Simulation summary

[r2SCAN with spin-orbit coupling] half-Heusler yttrium palladium bismuthide: fraction of the CBM spin texture along a single axis (r2SCAN) = 50 %, r²SCAN spin-splitting energy ΔE at the CBM = 33 meV, r2SCAN spin splitting at the valence band maximum = 0.000 meV, r2SCAN Rashba coefficient α_R at the CBM = 0.57 eV Å, ΔE_valley (VBM, r2SCAN) = 0.000 meV
[r2SCAN with spin-orbit coupling] BiInTeSe2 (R3m): fraction of the CBM spin texture along a single axis (r2SCAN) = 89 %, r²SCAN spin-splitting energy ΔE at the CBM = 191 meV, r2SCAN spin splitting at the valence band maximum = 136 meV, coefficient of the k-linear term in the conduction-band-edge spin splitting calculated with r2SCAN = 1.23 eV Å, ΔE_valley (VBM, r2SCAN) = 0.000 meV
[r2SCAN with spin-orbit coupling] Zn4PbTe5 (P3m1): fraction of the CBM spin texture along a single axis (r2SCAN) = 50 %, r²SCAN spin-splitting energy ΔE at the CBM = 3 meV, fraction of the valence-band-edge spin texture along a single axis (r2SCAN) = 50 %, r2SCAN spin splitting at the valence band maximum = 97 meV, coefficient of the k-linear term in the conduction-band-edge spin splitting calculated with r2SCAN = 0.29 eV Å
[r2SCAN with spin-orbit coupling] SnRb3SbH2 (R3m): fraction of the CBM spin texture along a single axis (r2SCAN) = 50 %, r²SCAN spin-splitting energy ΔE at the CBM = 0.000 meV, r2SCAN spin splitting at the valence band maximum = 0.000 meV, r2SCAN Rashba coefficient α_R at the CBM = 0.16 eV Å, Rashba parameter at the VBM (r2SCAN) = 0.00 eV Å
[r2SCAN with spin-orbit coupling] thallium arsenic selenide (Tl3AsSe3) (R3m): fraction of the CBM spin texture along a single axis (r2SCAN) = 50 %, r²SCAN spin-splitting energy ΔE at the CBM = 6 meV, fraction of the valence-band-edge spin texture along a single axis (r2SCAN) = 50 %, r2SCAN spin splitting at the valence band maximum = 31 meV, r2SCAN Rashba coefficient α_R at the CBM = 0.27 eV Å
[r2SCAN with spin-orbit coupling] PbCs2Se2 (Pm): fraction of the CBM spin texture along a single axis (r2SCAN) = 91 %, ΔE_valley (VBM, r2SCAN) = 0.000 meV
[r2SCAN with spin-orbit coupling] Ag3TeCl (R3): fraction of the CBM spin texture along a single axis (r2SCAN) = 50 %, r²SCAN spin-splitting energy ΔE at the CBM = 55 meV, fraction of the valence-band-edge spin texture along a single axis (r2SCAN) = 87 %, r2SCAN spin splitting at the valence band maximum = 69 meV, r2SCAN Rashba coefficient α_R at the CBM = 0.65 eV Å
[r2SCAN with spin-orbit coupling] Pb3TlSe3F (P3m1): fraction of the CBM spin texture along a single axis (r2SCAN) = 80 %, r²SCAN spin-splitting energy ΔE at the CBM = 35 meV, fraction of the valence-band-edge spin texture along a single axis (r2SCAN) = 50 %, r2SCAN spin splitting at the valence band maximum = 145 meV, r2SCAN Rashba coefficient α_R at the CBM = 0.90 eV Å
[r2SCAN with spin-orbit coupling] lithium indium telluride (LiInTe2) (P-4m2): fraction of the CBM spin texture along a single axis (r2SCAN) = 50 %, overall weight of one spin axis in the CB-edge spin texture with the r2SCAN meta-GGA = 50 %, ΔE_valley (VBM, r2SCAN) = 0.000 meV
[r2SCAN with spin-orbit coupling] chalcopyrite AgInS2 (I-42d): fraction of the CBM spin texture along a single axis (r2SCAN) = 50 %, r²SCAN spin-splitting energy ΔE at the CBM = 0.000 meV, fraction of the valence-band-edge spin texture along a single axis (r2SCAN) = 50 %, r2SCAN spin splitting at the valence band maximum = 2 meV, r2SCAN Rashba coefficient α_R at the CBM = 0.06 eV Å
[r2SCAN with spin-orbit coupling] BiInSe2S (R3m): fraction of the CBM spin texture along a single axis (r2SCAN) = 50 %, r²SCAN spin-splitting energy ΔE at the CBM = 104 meV, fraction of the valence-band-edge spin texture along a single axis (r2SCAN) = 50 %, r2SCAN spin splitting at the valence band maximum = 126 meV, coefficient of the k-linear term in the conduction-band-edge spin splitting calculated with r2SCAN = 1.43 eV Å
[r2SCAN with spin-orbit coupling] Sn2Pb3K3SiH3 (P31m): fraction of the CBM spin texture along a single axis (r2SCAN) = 50 %, r²SCAN spin-splitting energy ΔE at the CBM = 60 meV, r2SCAN spin splitting at the valence band maximum = 0.000 meV, r2SCAN Rashba coefficient α_R at the CBM = 3.81 eV Å, Rashba parameter at the VBM (r2SCAN) = 0.10 eV Å
[r2SCAN with spin-orbit coupling] HfSnO3 (R3m): fraction of the CBM spin texture along a single axis (r2SCAN) = 71 %, r²SCAN spin-splitting energy ΔE at the CBM = 4 meV, fraction of the valence-band-edge spin texture along a single axis (r2SCAN) = 93 %, r2SCAN spin splitting at the valence band maximum = 7 meV, r2SCAN Rashba coefficient α_R at the CBM = 0.20 eV Å
[r2SCAN with spin-orbit coupling] K3Pb2Sn4H3 (P31m): fraction of the CBM spin texture along a single axis (r2SCAN) = 50 %, r²SCAN spin-splitting energy ΔE at the CBM = 91 meV, r2SCAN spin splitting at the valence band maximum = 0.000 meV, r2SCAN Rashba coefficient α_R at the CBM = 3.37 eV Å, Rashba parameter at the VBM (r2SCAN) = 0.02 eV Å
[r2SCAN with spin-orbit coupling] InPb3PSe3 (R3m): fraction of the CBM spin texture along a single axis (r2SCAN) = 50 %, r²SCAN spin-splitting energy ΔE at the CBM = 3 meV, fraction of the valence-band-edge spin texture along a single axis (r2SCAN) = 50 %, r2SCAN spin splitting at the valence band maximum = 119 meV, r2SCAN Rashba coefficient α_R at the CBM = 0.34 eV Å